Computed values

crystal & space group & system & functional & remark & result \\
\hline
Nb8W & I4/mmm & (110) surface, 6.9 Å film & DFT-PBEsol & - & specific surface energy 2.37 J/m^2 \\
Ba2CuO4Zn & P4/mmm & neutral O-site vacancy (V_{O}) (5-fold site), 32-site supercell, all Δμ = 0 relative to the elemental phases & DFT-PBEsol & - & defect formation enthalpy ΔH_f 3.48 eV \\
TaNb3Fe8 & R3m & Mn substituting for Fe (site 2 of 4), 1 in 32 & DFT (r2SCAN) & - & substitution energy E_sub 0.05 eV \\
CaPt7Si2Sr2 & C2/m & K on the Sr site (K_{Sr}), 1-in-6 replacement & PET-OMat-S (machine-learned potential) & - & substitution energy E_sub 1.66 eV \\
Mg3Y3PdAuCu & P3 & neutral Y-on-Mg antisite, 27-atom cell, from the pure elements & PET-MAD-S 1.6 (machine-learned potential) & - & defect formation enthalpy ΔH_f 0.61 eV \\
Sc5Si3 & P63/mcm & - & vdW-DF3-opt1 & - & density of electronic states g(E) within roughly 0.4 eV on either side of the Fermi level 0.707 states/eV per atom \\
Al5InP3Sb3 & P3m1 & neutral P-on-Al antisite (P_{Al}) (site 4 of 5), 48-site supercell, all Δμ = 0 relative to the elemental phases & DFT (r2SCAN) & doubtful & defect formation enthalpy ΔH_f 2.24 eV \\
ordered MgS0.2Se0.8 & Immm & - & DFT-PBEsol & - & v_t (polycrystal) 3.406 km/s; Debye temperature from elastic constants 415.7 K \\